First-principles data

[HSE06] interstitial H in amorphous InGaZnO4 (cooled at 270 K/ps), mean over samples (remark: a learned potential made the glass; not checked against measurements; the RPA puts such levels lower in energy; some of its traps are shallow in r2SCAN, and may ionise in a larger cell): E_CBM − ε(+1/-1), each charge state in its own ground-state site = -0.43 eV